Simulation summary

CuAg5Au6 (001) in Immm, No. 71, 12.1 Å slab
functional: PET-OMAD-S (machine-learned potential)
surface energy: 1.19 J/m2

HgAgSI (010) in P2_12_12_1, No. 19, 11.3 Å slab
functional: DFT (LDA)
remark: doubtful: it includes the strain energy of another functional's geometry
surface energy: 0.19 J/m2

SrMg2H6 in P-31m, (10-11) surface, 10.0 Å film
functional: hybrid DFT (HSE06)
surface energy: 0.44 J/m2

AgLaBaS3 (010) in P2_1/m, No. 11, 4.2 Å slab
functional: DFT (r2SCAN)
surface energy: 0.50 J/m2

CuPdSrAsSb (100) in P4/nmm, No. 129, 4.5 Å slab
functional: PET-OMat-S (machine-learned potential)
surface energy: 0.55 J/m2

Au4Pd2Ba (101) in I4/mmm, No. 139, 12.9 Å slab
functional: DFT (r2SCAN)
surface energy: 1.04 J/m2

InPd2 (001) in Pnma, No. 62, 8.2 Å slab
functional: PET-OMAD-S (machine-learned potential)
surface energy: 1.38 J/m2

Nb5WMn4 in P4/mmm, (110) surface, 4.3 Å film
functional: SevenNet-0 (machine-learned potential)
surface energy: 2.55 J/m2

Cu2Ag3Co (110) in C2/m, No. 12, 10.3 Å slab
functional: PET-OMat-S (machine-learned potential)
surface energy: 1.15 J/m2

ordered Mg0.5Zn0.5S (11-20) in P3m1, No. 156, 5.8 Å slab
functional: PET-OMat-S (machine-learned potential)
surface energy: 0.46 J/m2

inverse Heusler Fe2CoSi in F-43m, (110) surface, 3.9 Å film
functional: DFT-PBEsol
surface energy: 2.56 J/m2

KHgTlTe in F-43m, (110) surface, 5.7 Å film
functional: vdW-DF-cx
remark: doubtful: it includes the strain energy of another functional's geometry
surface energy: 0.40 J/m2

SnNi2Pu2 (100) in P4/mbm, No. 127, 10.6 Å slab
functional: DFT-PBEsol
remark: not the ground state
surface energy: 1.49 J/m2

HgS (110) in P4_2/mnm, No. 136, 12.7 Å slab
functional: DFT (r2SCAN)
surface energy: 0.24 J/m2

SnGa2ZnSr (100) in Imm2, No. 44, 6.7 Å slab
functional: HISS
remark: doubtful: it includes the strain energy of another functional's geometry
surface energy: 0.68 J/m2

IrRuLaP2 (100) in P4/nmm, No. 129, 4.2 Å slab
functional: PET-OMAD-S (machine-learned potential)
surface energy: 1.36 J/m2